Formula & Space group & Case & experiment & Theory & Remark & Result \\
\hline
ordered Sn$_{0.5}$Si$_{0.125}$Ge$_{0.375}$ & P3m1 & [0001], [11$\bar{2}$0] shear strain component = +2.4% & - & DFT (PBE) & - & electronic density of states near the Fermi level (within about 0.2 eV) 0.037 states/eV per atom; total energy per atom referenced to zero strain 1.378 meV atom⁻¹; shear stress component 0.629 GPa \\
HgLiP & F$\bar{4}$3m & +3% biaxial strain parallel to (111) & - & DFT-LDA & without LO-TO splitting & highest optical phonon frequency at Γ 274 cm-1 \\
hexagonal close-packed rhenium & - & - & a = 2.758, c = 4.454 Å (hexagonal close-packed), density = 21 g/cm³ (hex) & DFT (PBEsol) & - & a 2.751 angstrom; c-axis lattice parameter 4.442 angstrom; mass per unit volume 21.24 g/cm3; average nearest-neighbor distance ⟨d$_{NN}$⟩ 2.731 angstrom; shortest Re nearest-neighbour distance 2.731 angstrom; distance from rhenium to the furthest atom in its first coordination sphere 2.751 angstrom \\
CdB2CSn & Ima2 & at 9 GPa & - & DFT (PBEsol) & - & mean atomic volume 13.8 Å^3/atom \\
CrCsP$_2$Se$_7$ & C2 & -0.5% axial strain in the [100] direction & - & PBE0 & - & net magnetic moment μ 0.27 μB/atom \\
NbZrHfN$_3$ & Imm2 & - & - & DFT (PBEsol) & - & mass per unit volume 9.988 g/cm3; average nearest-neighbor distance ⟨d$_{NN}$⟩ 2.213 angstrom; a 3.163 angstrom; unit-cell parameter b 4.461 angstrom; c-axis lattice parameter 9.536 angstrom; average of the 6 shortest interatomic distances from the Zr site 2.256 angstrom \\
ordered Cd$_{0.8}$Hg$_{0.2}$S & Imm2 & +2% biaxial strain parallel to (001) & - & DFT (PBEsol) & - & lowest q = 0 optical phonon frequency ν$_{opt}$ (minus sign if imaginary) 30.73 cm-1 \\
RhFe$_3$N & Pm$\bar{3}$m & - & - & DFT (PBEsol) & - & DOS spin polarization near E$_F$ -15.49 %; G$_{VRH}$ 100.6 GPa; E$_{Hill}$ 258.8 GPa; elastic stiffness c44 87.68 GPa; maximum atom-resolved spin moment 2.373 μ_B; polycrystalline transverse sound velocity 3.385 km/s \\